DFT results

r²SCAN gives rhombohedral SrSi(BO$_{3}$)$_{2}$ (space group R-3) (300 K) a cubic forces at classical thermal displacements percent of harmonic of 12, a four phonon percent of heat carrying phonons scattering of 5 and a tunnelling percent of conductivity of 3.
r2SCAN+U predicts that tetragonal MnCrGeO$_{6}$ (space group P4$_{2}$nm) (300 K) has a cubic forces at classical thermal displacements percent of harmonic of 12, a four phonon percent of heat carrying phonons scattering of 2 and a tunnelling percent of conductivity of 2.
r²SCAN predicts that orthorhombic RuSi$_{2}$ (space group Cmce) (600 K) has a cubic forces at classical thermal displacements percent of harmonic of 17, a four phonon percent of heat carrying phonons scattering of 4 and a tunnelling percent of conductivity of 6.
r²SCAN gives monoclinic Ag$_{3}$P$_{11}$ (space group Cm) (300 K) a cubic forces at classical thermal displacements percent of harmonic of 17, a four phonon percent of heat carrying phonons scattering of 8 and a tunnelling percent of conductivity of 6.
r²SCAN predicts that cubic Zr$_{3}$SnO$_{8}$ (space group P-43m) (600 K) has a cubic forces at classical thermal displacements percent of harmonic of 17, a four phonon percent of heat carrying phonons scattering of 23 and a tunnelling percent of conductivity of 39.
r2SCAN+rVV10 gives BaCuInSe3 (space group Cmcm, No. 63) (temperature: 300 K) a cubic forces at classical thermal displacements percent of harmonic of 27, a four phonon percent of heat carrying phonons scattering of 8 and a tunnelling percent of conductivity of 19.
r2SCAN+rVV10 gives beta-TeO2 (space group Pbca) (at 300 K) a cubic forces at classical thermal displacements percent of harmonic of 15, a four phonon percent of heat carrying phonons scattering of 9 and a tunnelling percent of conductivity of 6.
r2SCAN+rVV10 gives trigonal Gd$_{2}$GeI$_{2}$ (space group P-3m1) (300 K) a cubic forces at classical thermal displacements percent of harmonic of 20, a four phonon percent of heat carrying phonons scattering of 9 and a tunnelling percent of conductivity of 1.
r²SCAN predicts that D022 TaAl3 (space group I4/mmm) (at 600 K) has a cubic forces at classical thermal displacements percent of harmonic of 16, a four phonon percent of heat carrying phonons scattering of 9 and a tunnelling percent of conductivity of 2.
r²SCAN gives Er2Ru2O7 (space group Fd-3m) (at 600 K) a cubic forces at classical thermal displacements percent of harmonic of 19, a four phonon percent of heat carrying phonons scattering of 18 and a tunnelling percent of conductivity of 27.
r2SCAN+U predicts that monoclinic Mg$_{4}$MnO$_{5}$ (space group C2/m) (600 K) has a cubic forces at classical thermal displacements percent of harmonic of 18, a four phonon percent of heat carrying phonons scattering of 13 and a tunnelling percent of conductivity of 12.
r2SCAN+rVV10 predicts that BiInTe (space group Pnma) (at 600 K) has a cubic forces at classical thermal displacements percent of harmonic of 28, a four phonon percent of heat carrying phonons scattering of 18 and a tunnelling percent of conductivity of 5.
r²SCAN predicts that tetragonal AgMn$_{2}$InS$_{4}$ (space group I-42m) (300 K) has a cubic forces at classical thermal displacements percent of harmonic of 24, a four phonon percent of heat carrying phonons scattering of 31 and a tunnelling percent of conductivity of 5.
r2SCAN+rVV10 gives CrNbSe4S (space group P21/m) (at 300 K) a cubic forces at classical thermal displacements percent of harmonic of 17, a four phonon percent of heat carrying phonons scattering of 4 and a tunnelling percent of conductivity of 2.
r²SCAN predicts that tetragonal Ca$_{3}$Ga$_{2}$Sn$_{2}$SiO$_{12}$ (space group I4$_{1}$/acd) (300 K) has a cubic forces at classical thermal displacements percent of harmonic of 14, a four phonon percent of heat carrying phonons scattering of 4 and a tunnelling percent of conductivity of 12.
r2SCAN+rVV10 gives monoclinic InSe (300 K) a cubic forces at classical thermal displacements percent of harmonic of 19, a four phonon percent of heat carrying phonons scattering of 11 and a tunnelling percent of conductivity of 1.
r²SCAN gives tetragonal Ti$_{2}$FePtSb$_{2}$ (space group I-42d) (600 K) a cubic forces at classical thermal displacements percent of harmonic of 19, a four phonon percent of heat carrying phonons scattering of 6 and a tunnelling percent of conductivity of 4.
r2SCAN+rVV10 gives trigonal Ga$_{2}$SeS (space group P-3m1) (600 K) a cubic forces at classical thermal displacements percent of harmonic of 24, a four phonon percent of heat carrying phonons scattering of 16 and a tunnelling percent of conductivity of 1.
r²SCAN gives hexagonal Mo$_{9}$Se$_{11}$ (space group P6$_{3}$/m) (300 K) a cubic forces at classical thermal displacements percent of harmonic of 17, a four phonon percent of heat carrying phonons scattering of 2 and a tunnelling percent of conductivity of 7.
r²SCAN predicts that Pb3O4 (space group P42/mbc) (at 300 K) has a cubic forces at classical thermal displacements percent of harmonic of 18, a four phonon percent of heat carrying phonons scattering of 22 and a tunnelling percent of conductivity of 16.
r2SCAN+rVV10 gives tetragonal Ba$_{4}$Fe$_{2}$S$_{4}$I$_{5}$ (space group I4/m) (300 K) a cubic forces at classical thermal displacements percent of harmonic of 19, a four phonon percent of heat carrying phonons scattering of 12 and a tunnelling percent of conductivity of 13.
r²SCAN gives orthorhombic Ca$_{2}$PF (space group Pmmn) (600 K) a cubic forces at classical thermal displacements percent of harmonic of 27, a four phonon percent of heat carrying phonons scattering of 17 and a tunnelling percent of conductivity of 12.
r²SCAN predicts that V3Sn (space group Pm-3n) (at 300 K) has a cubic forces at classical thermal displacements percent of harmonic of 14, a four phonon percent of heat carrying phonons scattering of 4 and a tunnelling percent of conductivity of 2.
r2SCAN+rVV10 gives Sr4CaS5 (space group I4/mmm) (at 600 K) a cubic forces at classical thermal displacements percent of harmonic of 24, a four phonon percent of heat carrying phonons scattering of 14 and a tunnelling percent of conductivity of 6.
r2SCAN+U gives MnSeO4 (space group Cmcm) (at 300 K) a cubic forces at classical thermal displacements percent of harmonic of 15, a four phonon percent of heat carrying phonons scattering of 8 and a tunnelling percent of conductivity of 6.
r2SCAN+U+rVV10 predicts that trigonal FeCl$_{3}$ (space group P312) (300 K) has a cubic forces at classical thermal displacements percent of harmonic of 18, a four phonon percent of heat carrying phonons scattering of 8 and a tunnelling percent of conductivity of 8.
r²SCAN predicts that chalcopyrite-type BeSiP$_{2}$ (600 K) has a cubic forces at classical thermal displacements percent of harmonic of 20, a four phonon percent of heat carrying phonons scattering of 12 and a tunnelling percent of conductivity of 1.
r²SCAN predicts that EuTiO3Cl (space group C2/m) (at 600 K) has a cubic forces at classical thermal displacements percent of harmonic of 21, a four phonon percent of heat carrying phonons scattering of 13 and a tunnelling percent of conductivity of 26.
r2SCAN+U gives rhombohedral Mg$_{2}$FeTaO$_{6}$ (space group R3) (300 K) a cubic forces at classical thermal displacements percent of harmonic of 15, a four phonon percent of heat carrying phonons scattering of 4 and a tunnelling percent of conductivity of 4.
r2SCAN+U predicts that monoclinic Ag$_{4}$Ni$_{3}$Sb$_{2}$O$_{10}$ (space group C2/m) (600 K) has a cubic forces at classical thermal displacements percent of harmonic of 22, a four phonon percent of heat carrying phonons scattering of 19 and a tunnelling percent of conductivity of 8.
r²SCAN predicts that orthorhombic BaCuScS$_{3}$ (space group Cmcm) (600 K) has a cubic forces at classical thermal displacements percent of harmonic of 29, a four phonon percent of heat carrying phonons scattering of 15 and a tunnelling percent of conductivity of 14.
r²SCAN gives trigonal CaPtIrO$_{6}$ (space group P-31c) (300 K) a cubic forces at classical thermal displacements percent of harmonic of 14, a four phonon percent of heat carrying phonons scattering of 4 and a tunnelling percent of conductivity of 2.